Computed values

Crystal; Case; Method; Remark; Bulk-to-segregation-site energy difference for the solute, substitutional in bulk CuAl2 as reference (negative = exothermic segregation) [eV]
theta-phase CuAl2, (112)[1-10] symmetric tilt GB, Mg on Cu site; segregation site: most open Cu, boundary area per solute atom = 0.83 nm²; DFT (r2SCAN); not checked against measurements; -0.89